Simulation summary

GaSi3C3N (Pmm2) was studied in r²SCAN, where its magnetic moment equals 0.00 μB per atom.
YPdCu4 (F-43m) was studied in r²SCAN, where its density equals 8.67 g/cm³, its energy above competing phases equals -19 meV/atom, its cohesive energy equals 4.32 eV/atom and its states at Fermi level equals 0.65 per eV per atom.
Within r²SCAN, Co2Ni3P3 (I4/mmm) is found to have a shear modulus of 66 GPa and a Young's modulus of 178 GPa.
Within HSE, CdTa2F12 (P-1) is found to have a theoretical least direct gap of 8.27 eV.
Ca5Al6V4O24(2 2 -1) surface (C2) was studied in r²SCAN, where its surface energy equals 0.83 J/m².
FeWN2 (P6_3/mmc) was studied in r²SCAN, where its formation energy equals -0.33 eV per atom.
Within r2SCAN+rVV10, ZnIn2SnN4(1 1 0) surface (I-42m) is found to have a surface energy of 1.80 J/m².
TlTaF8 (P-1) was studied in HSE, where its theoretical band gap equals 4.37 eV.
Within r²SCAN, Zn2AlAsSe2 (Imm2) is found to have a shear modulus of 34 GPa and a Young's modulus of 87 GPa.
Within r²SCAN, Li3PtAg5Sn3 (P3m1) is found to have a volume of 17.6 Å³ per atom.
The (101) surface of MgPt2Sn3 (P-4m2) (slab: large) was studied in BEEF-vdW, on RPBE's structures, where its adsorption energy of O by BEEF-vdW equals 0.40 eV, its adsorption energy of CO by BEEF-vdW equals -0.83 eV and its adsorption energy of O less that of CO by BEEF-vdW equals 1.23 eV.
Within r²SCAN, Nd6Mg3GeSe14 (P3) is found to have a formation energy of -1.77 eV per atom.
BaLaAu2Zn (Pmmn) was studied in r²SCAN, where its density equals 9.01 g/cm³, its energy above competing phases equals 109 meV/atom, its cohesive energy equals 3.50 eV/atom and its states at Fermi level equals 0.83 per eV per atom.
Within GGA-PBEsol, Hf2Zr2WC5 (P6_3/mmc) is found to have a bulk modulus of 272 GPa.
Within r²SCAN, ScMnCo(0 1 3) surface (Imma) is found to have a surface energy of 1.85 J/m².
ZrTa2SnC2 (R-3m) was studied in r²SCAN, where its density equals 10.91 g/cm³, its energy above competing phases equals 55 meV/atom, its cohesive energy equals 7.34 eV/atom and its states at Fermi level equals 0.35 per eV per atom.
Within r²SCAN, Co9Ga8Sn2 (P4/mmm) (remark: the magnetic order is undecided) is found to have a largest atomic moment of 0.87 μB, a magnetisation of 0.04 T, a size of the spin polarisation at Fermi level of 11 % and a lead of parallel spins over the best other order of -36.5 meV per magnetic atom.
TeSe2 (Pbca) was studied in r2SCAN+rVV10, where its volume equals 31.1 Å³ per atom.
Interstitial H in LiCaAs (P-62m) was studied in r2SCAN+rVV10, against HSE06's band edges, where its defect's donor level, below the conduction-band bottom equals 1.33 eV, its defect's acceptor level, above the valence-band top equals 0.64 eV, its defect's deepest level, from the nearer band edge equals 0.64 eV and its formation energy of interstitial H⁺ at the valence-band top equals 0.92 eV.
Within r²SCAN, BaTeS3 (Pnma) is found to have a volume of 29.1 Å³ per atom.
Li3In17N18 (Pm) was studied in r²SCAN, where its density equals 6.57 g/cm³, its energy above competing phases equals 24 meV/atom and its cohesive energy equals 3.60 eV/atom.
Within r²SCAN, Ba4Au2Br(0001) surface (R-3m) is found to have an adsorption energy of whole NH3 in r2SCAN of -0.55 eV.
K8Hg3CdTe4(1 1 1) surface (Pm-3m) was studied in r2SCAN+rVV10, where its surface energy equals 0.29 J/m².
Sc2ZrMoN4 (Pmmn) was studied in r²SCAN, where its volume equals 11.0 Å³ per atom.
Within r²SCAN, Pt4AgSn5(5 1 0) surface (Cmcm) is found to have a work function of 4.45 eV.
Within r²SCAN, a neutral O-site vacancy (V(O)) in Ca2SnO4 (Pbam) is found to have a change of the net moment by a vacancy of 0.00 μB.
Within perturbation theory for the dielectric response (r2SCAN), Cd4ZnBe3S8 (C2) is found to have an electronic permittivity behind the polarons of 5.40.
Within r²SCAN, BaScThZrN4 (P2/m) is found to have a volume of 15.4 Å³ per atom.
Sr10GaGe5 (I422) was studied in r²SCAN, where its density equals 4.07 g/cm³, its cohesive energy equals 3.12 eV/atom and its states at Fermi level equals 0.574 per eV per atom.
V2SiO4 (Fd-3m) was studied in r2SCAN+U, where its theoretical band gap equals 2.41 eV.
Within r²SCAN, Zn3BeAlAsS4 (P1) is found to have a magnetic moment of 0.00 μB per atom.
Within HSE, BN (R3m) is found to have a magnetic moment of 0.00 μB per atom.